Simulation summary

TiTaRuAg (space group F$\bar{4}$3m, no. 216), at 2 GPa by r²SCAN -> volume 16.1 Å³ per atom
GaAlN$_{2}$ (space group P3m1, no. 156) by GGA-PBE (remark: without LO-TO splitting) -> top optical phonon 685 cm⁻¹
stannite-type Ag$_{2}$ZnSnS$_{4}$, +5.4% shear strain between [110] and [001] by GGA-PBE (remark: without LO-TO splitting) -> top optical phonon 316 cm⁻¹
CuSe (space group Fm-3m) by LDA -> density of states within about 0.2 eV of the Fermi level 0.498 states/eV per atom, mean Fermi velocity 8.538 10⁵ m/s
Pt$_{4}$S$_{3}$Se$_{5}$ (space group P3m1, no. 156), P3m1 order with 25% unlike pairs by PET-OMat-S (machine-learned potential) (remark: doubtful: it includes the strain energy of another functional's geometry) -> energy of formation -0.37 eV per atom
Hf3P2Se2S (space group Amm2), at 4.5 GPa by PET-OMat-S (machine-learned potential) -> volume 19.6 Å³ per atom
YGaAlN$_{3}$ (space group C2/m, no. 12) by GGA-PBE (remark: doubtful: it includes the strain energy of another functional's geometry) -> energy of formation -1.00 eV per atom
TiZrPTe$_{2}$, two-dimensional crystal by r²SCAN -> work function 5.10 eV
TaNbC$_{2}$ (space group P$\bar{6}$m2, no. 187) by WC -> density of states within about 0.2 eV of the Fermi level 0.810 states/eV per atom, mean Fermi velocity 3.406 10⁵ m/s
alpha-Ga$_{2}$O$_{3}$ by GGA-PBE -> density 6.188 g/cm³, mean distance to the nearest neighbour 1.952 Å, lattice constant a 5.058 Å, lattice constant c 13.62 Å, mean distance from the Ga site to its 6 nearest neighbours 2.028 Å [measured: density = 6.44 g/cm³ (corundum, calculated from unit cell), a = 4.979, c = 13.429 Å (α (corundum type), 297 K, X-ray diffraction)]
VOTe (space group Cmmm, no. 65) by PET-OMat-S (machine-learned potential) (remark: without LO-TO splitting) -> top optical phonon 635 cm⁻¹
BiAsSeTe$_{2}$, two-dimensional crystal, on the lattice of BiInSeTe2 by HSE03 (remark: doubtful) -> ionization potential 5.65 eV
Co5 Er1 Fe4 Ge4 (space group I4/mcm, No. 140) by GGA-PBE -> energy of formation -0.24 eV per atom
FeCoPd (space group P3m1, no. 156), +2% uniaxial strain along [0001], other dimensions held by AM05 -> net moment 1.57 μB per atom
BiIn$_{2}$SbTe$_{6}$, two-dimensional crystal by GGA-PBE (remark: doubtful) -> ionization potential 5.20 eV
LuYTa$_{2}$O$_{8}$ (space group C2, no. 5), on the lattice of ScYTa2O8 by HSE03 -> calculated smallest direct gap 5.549 eV